1. amorphous Si3N4 with 4.3 NH2 and 4.3 NH per nm², reaction N-H* + SiMe3Cl → N-SiMe3* + HCl (SiMe3Cl = chlorotrimethylsilane), 1.16 nm² cell, gas at 10 Pa: transition-state theory on ωB97M-V//r²SCAN+rVV10 (remark: r2SCAN+rVV10 missed its lab check on sticking probabilities; its edge-sharing tetrahedra may be unusually reactive; one patch of a glass that a learned potential made; the slab has a lower form) Arrhenius activation energy at 250 °C, relative to the adsorbed state 1.07 eV, log10[k(250 °C)/s⁻¹] for the adsorbed precursor state reacting 0.1, lg of the reactive collision probability at the surface at 250 °C -11.2
2. methylated a-SiO2 (SiOCH model) with 2.8 Si-CH3 and 1.4 OH per nm², reaction O-H* + Ru(EtCp)2 → O-Ru(EtCp)* + EtCpH (Ru(EtCp)2 = bis(ethylcyclopentadienyl)ruthenium) at a full inhibitor layer of benzoic acid (bound by PhCOOH + OH* → C7H5O2* + H2O; 0.7 per nm²), cell footprint 1.45 nm², gas pressure set to 10 Pa: transition-state theory on ωB97M-V//r²SCAN+rVV10 (remark: not checked against measurements; an unconfirmed saddle; one patch of a glass that a learned potential made; the slab may have a lower form; with estimated vibrations) Arrhenius activation energy at 250 °C, relative to the adsorbed state 2.70 eV, log10[k(250 °C)/s⁻¹] for the adsorbed precursor state reacting -12.8, log10(k_rev/s⁻¹) at 250 °C 7.3, lg of the reactive collision probability at the surface at 250 °C -23.4